Calculated properties

Q: What does r2SCAN+SOC give for La2BiCuS5 (Pnma) (remark: The undoped crystal's own electrons and holes change the coefficient by 10 μV/K or more up to 10¹⁸ per cm³ at 900 K, and the second set's often at heavier doping and lower temperature too. Those values hang on the gap, and on giving electrons and holes the same relaxation time. r2SCAN usually makes a gap too narrow. HSE06 gives these bands a gap of 1.56 eV)?
A: The undoped Seebeck coefficient (600 K) is -371 μV/K and the undoped Seebeck coefficient (900 K) is -295 μV/K.

Q: What does HSE06+SOC give for BaCdPF (P4/nmm)?
A: The undoped conductivity over relaxation time (a, 900 K) is 0.00013 ×10¹⁸ per Ω m s and the undoped conductivity over relaxation time (c, 900 K) is 1e-05 ×10¹⁸ per Ω m s.